DFT results

[HSE06-D3(BJ)//r2SCAN+rVV10] SiOCH model surface of methylated a-SiO2 (2.8 Si-CH3/nm², 1.4 OH/nm²), reaction Ru(tmm)(CO)3 → Ru(tmm)(CO)2* + CO (Ru(tmm)(CO)3 = tricarbonyl(trimethylenemethane)ruthenium) at a full inhibitor layer of HCOOH (bound by HCOOH + OH* → CHO2* + H2O; 1.4 per nm²), less one molecule per cell,, lateral cell area: 1.45 nm² (remark: not checked against measurements; an unconfirmed saddle; one patch of a glass that a learned potential made; the slab may have a lower form): E_TS − E(separated reactants) = 1.22 eV, reaction barrier from the adsorbed state = 1.81 eV, ΔE_TS, inhibited minus uninhibited surface, each at its best site = 0.07 eV
[DFT (r2SCAN)] amorphous Ga2O3 (a-Ga2O3), O atom (bonded to 3 Ga; 3.42 Å from the defect) at an O vacancy holding one H (charge -1; as H on metal; the missing O was bonded to 3 Ga; nearest metals Ga at 1.7 Å, Ga at 1.8 Å, Ga at 2.5 Å, Ga at 3.0 Å and Ga at 3.7 Å) (remark: such values missed their lab check; a learned potential made the glass; metals trap two of the electrons, and in HSE06 such forms are almost never as stable as charge +1): ¹⁷O quadrupolar coupling constant C_Q = 3.87 MHz, asymmetry parameter of the nuclear quadrupole interaction = 0.23
[r2SCAN ΔSCF] InGaZnO4 in a low-density amorphous state at 5.53 g/cm³, Ga atom (neighbours O at 1.85, 1.89, 1.91 and 2.03 Å; H at 1.69 Å; nearest metal In at 2.95 Å; 1.69 Å from the defect) at an O vacancy holding one H (charge -1; as H on metal; the missing O was bonded to 3 In and 1 Ga; nearest metals Ga at 2.0 Å, In at 2.2 Å, In at 2.3 Å, In at 2.7 Å and In at 3.0 Å) (remark: not checked against measurements; a learned potential made the glass; metals trap two of the electrons, and in HSE06 such forms are almost never as stable as charge +1; without the cell's charged background, about 0.2 eV higher per unit of positive charge): Ga 2p core-level shift (CLS) from the mean Ga binding energy in the pristine film = -0.32 eV
[rev-vdW-DF2] POF3 on Ru(0001) (remark: some starts fell apart, so it may be short-lived): adsorption zero-point energy difference, adsorbed minus free state = -0.04 eV, net charge of the adsorbed species by Bader analysis = -0.83 e, ΔΦ upon adsorption (1 adsorbate per 1.02 nm²) = 0.64 eV, maximum harmonic vibrational wavenumber of the adsorbate = 826 cm^-1
[PBEsol + transition-state theory with r2SCAN vibrations] Al2Ti [Cmmm, no. 65], Vac_Ti, with b the longer of the a and b axes (remark: the same calculation in r2SCAN missed its lab check on diffusion in compounds): log10(D_defect,b / cm² s⁻¹) at 300 °C = -21.5
[r2SCAN-D4//ωB97X-D3(BJ)] gas-phase dissociative electron attachment e⁻ + ZrCl2(OiPr) → ZrCl(OiPr) + Cl⁻ (remark: not checked against measurements; a ground state's spin is unsure): 0 K thermochemical limit for the reaction = 1.83 eV
[r2SCAN+rVV10] pristine (010) facet of Pnma NiSi (smallest lattice constant b), surface Si atom (bonded to 4 Ni and Si, and to Cr of the adsorbate; 0.2 Å above the adsorbate-free surface's top heavy atom) beside reacted Cr(CO)6 (split into C5CrO5 (on Ni and Si) and CO (on Ni)), adsorbate coverage of 0.89 per nm² (remark: the thin slab distorts; the surface is metastable, as it has a lower form; other products may be lower): shortest Si–Ni bond = 2.32 Å, max. Si-Ni bond distance = 2.49 Å, bonded Si–Si distance = 2.47 Å, silicon–chromium bond distance to the adsorbate = 2.63 Å
[B2GP-PLYP-D3(BJ)//ωB97X-D3(BJ)] dissociative electron attachment to gas-phase SiH2Cl2 yielding SiH2Cl⁻ + Cl (remark: not checked against measurements): 0 K thermochemical limit for the reaction = 2.91 eV
[r2SCAN-D4//ωB97X-D3(BJ)] the gas-phase dissociative electron attachment e⁻ + SiH3I → SiH2I + H⁻ (remark: not checked against measurements): 0 K thermochemical limit for the reaction = 2.92 eV
[rev-vdW-DF2] atomic Br adlayer on the Sc/Si-terminated ScSi(010) surface (c < a < b), simulation cell of 1.16 nm² in the surface plane (remark: at best metastable in rev-vdW-DF2; the program warned about an electronic state): work function Φ at 9.5 nm⁻² = 5.62 eV, adsorbate Bader charge, averaged over the adlayer, at 9.5 adsorbates/nm² = -0.55 e
[ωB97M-V//ωB97X-D3(BJ)] dissociative electron attachment to gas-phase BO2 yielding BO⁻ + O (remark: not checked against measurements): 0 K thermochemical limit for the reaction = 3.01 eV
[DFT (LDA)] Zr-substituted perovskite SrTiO3 (1 Zr on Ti sites per 4 formula units), pseudomorphic (001) layer, equibiaxial strain +2%, crystal symmetry P1, pseudocubic axis convention a ≤ b (remark: not checked against measurements; for one orientation of the dopants): length of lattice vector a = 3.986 Å, b-axis lattice constant = 3.986 Å, lattice parameter c = 3.856 Å, volume per formula unit = 61.27 Å³, mean metal–anion–metal bridging angle between octahedra = 163.6 degrees, max. cell-angle deviation from 90° = 0.1 degrees
[PBEsol + non-self-consistent spin-orbit coupling on rescaled r2SCAN geometries] Ir [Fm-3m, no. 225], isolated [110] nanowire with a diameter of 0.82 nm, made, 10-atom repeat unit, axial transport at 300 K (remark: not checked against measurements; functionals differ widely on its moments): ballistic quantum conductance at ΔE_F = -0.2 eV = 9.37 G₀, ballistic quantum conductance at ΔE_F = -0.1 eV = 9.65 G₀, ballistic quantum conductance at ΔE_F = +0.1 eV = 10.8 G₀, ballistic quantum conductance at ΔE_F = +0.2 eV = 10.7 G₀
[rev-vdW-DF2] decomposition of surface-bound CH3C(CH2)OH to surface-bound CH3C(CH)OH and hydrogen adatom on Cu(111) (remark: this method missed its lab check): activation energy (E_a) relative to the adsorbed reactant state = 1.29 eV, E_a,app (from the gas-phase reactant) = 0.68 eV
[HSE06 on r2SCAN+rVV10 geometries] zirconium substituted on the hafnium site at the 180° domain wall on (010) in ferroelectric Pca2_1 Hf0.5Zr0.5O2, with the tetragonal pattern kept and the polar layers in register, cations ordered in planes that alternate along c, at -2% biaxial strain across the polar axis, charge 0, defect at (0, 0, 0) of the non-polar parent's cell, one defect per 53 Å² of wall (remark: not checked against measurements): binding energy between defect and domain wall, E_b > 0 for attraction = 0.056 eV, magnitude of ΔE between the domains on either side of the wall = 0.001 eV
[PBEsol on r2SCAN geometries] monoclinic HfO2(010) between Pt(111) electrodes, model's 4 Hf atoms bonded to five O and one Pt in the monoclinic HfO2(010) in a stack (remark: atoms' shifts narrowly missed their lab check; one small model of the interface; the shift's zero is unsure by a few tenths of an eV; the frozen core made Hf's shifts 21% too large in test molecules): mean Hf 4f core-electron binding energy (CEBE) shift in the initial-state picture, relative to the mean CEBE 3–5.5 Å from the metal in monoclinic HfO2(010) = -0.02 eV, min ΔE_init(Hf 4f) relative to the mean binding energy 3–5.5 Å from the metal in monoclinic HfO2(010) = -0.18 eV, max. initial-state Hf 4f BE shift vs. the mean line in m-HfO2(010) 3–5.5 Å from the metal = 0.10 eV
[transition-state theory on rev-vdW-DF2//r2SCAN+rVV10] clean W(110), MoCl5 adsorbed on a full inhibitor layer of ethanol (bound by EtOH → C2H5O* + ½ H2; 6.7 per nm²), less one molecule per cell,, lateral cell area: 1.48 nm² (remark: not checked against measurements; each molecule is taken to wait as the bound ion; it binds more strongly between the inhibitors; the adsorbed precursor is ionized, so this holds only at about one per cell; the reference layer relaxed to a lower form; with estimated vibrations): Arrhenius activation energy E_a,des for desorption of the intact molecule, T = 400 °C = 1.62 eV, log10 of the molecular desorption rate constant in s⁻¹ at 250 °C = 1.2, log10 of the molecular desorption rate constant in s⁻¹ at 400 °C = 4.7, log10 of the molecular desorption rate constant in s⁻¹ at 550 °C = 6.9
[rev-vdW-DF2] CH3CCH on the Al-terminated (110) surface of Al3Ta: shortest C-Al distance (adsorbate C, surface Al) = 1.99 Å, shortest C-Ta distance (adsorbate C, surface Ta) = 2.31 Å, maximum C-H bond length within the adsorbate = 1.11 Å, max. C-C bond length (adsorbate) = 1.50 Å
[DFT (r2SCAN)] amorphous In-Ga-Zn oxide (In:Ga:Zn = 1:3:2), O atom (neighbours Ga at 1.93 Å (which has 4 O), Ga at 1.96 Å (3 O), Ga at 2.01 Å (4 O), In at 2.41 Å (5 O); 2.36 Å from the defect) at an O vacancy (charge 0; the missing O was bonded to 3 Ga; nearest metals Ga at 1.4 Å, Ga at 1.7 Å, Ga at 2.1 Å, Ga at 3.5 Å and Ga at 3.5 Å) (remark: not checked against measurements; a learned potential made the glass; with the core hole its sign may differ): initial-state ΔBE(O 1s) vs. the O mean in the defect-free film = 1.01 eV, ΔE_B(O 1s, initial state) with respect to the same site in the defect-free cell = 0.84 eV
[ωB97M(2)//PBE0-D3(BJ)] gas-phase reaction NbCl5(NMe3) → NbCl5 + NMe3 (remark: not checked against measurements): bond dissociation enthalpy (BDE) at 298 K = 100.5 kJ mol⁻¹
[CCSD(T)//ωB97X-D3(BJ)] gas-phase N⁺ formation via e⁻ + GeN → Ge + N⁺ + 2e⁻, parent molecule: germanium mononitride (remark: not checked against measurements; an atom's spin-orbit lowering may be too small): 0 K thermochemical limit for the reaction = 17.93 eV
[RPBE + a Boltzmann size-effect model] C40 VSi2 [P6222, no. 180], orientation-averaged, single crystal, diffuse surface scattering (p = 0) (remark: not checked against measurements; its bulk resistivity comes from a calculation that missed its lab check): resistivity at 295 K for a film thickness of 5 nm = 76.0 μΩ cm, resistivity at 295 K for a film thickness of 10 nm = 66.2 μΩ cm, resistivity at 295 K for a film thickness of 20 nm = 61.3 μΩ cm, resistivity at 295 K for a film thickness of 50 nm = 58.6 μΩ cm
[r2SCAN + T-matrix and Boltzmann transport] cubic diamond (C), Li_i, q = -1, n_def = 1 × 10²⁰ cm⁻³, no scattering by free carriers (remark: this method missed its lab check on dopants that give free carriers): lattice thermal conductivity reduction at 300 K = 64 %, increase in inverse thermal conductivity at 300 K = 0.75 m K/kW
[ωB97M-V/C-PCM//B3LYP-D4] the aqueous cleavage of the Al-O bond of AlF2(H2O)-OAl(OH)2(H2O) (a cluster model of Al2O3) by water, 3 further explicit waters, in pure water, hydrolysis (remark: this method missed its lab check; the change with temperature is unreliable; the metal has fewer neighbors than in many solids, so may react far more easily than its film; the metal may hold too few waters; ωB97M-V's barriers on metals are below measured ones; forms with a further bridge, which can be much lower, were left out): decadic logarithm of the Eyring–Polanyi rate per bond in s⁻¹ at 80 °C in neat water = 4.3, decadic logarithm of the Eyring–Polanyi rate per bond in s⁻¹ at 160 °C in neat water = 5.7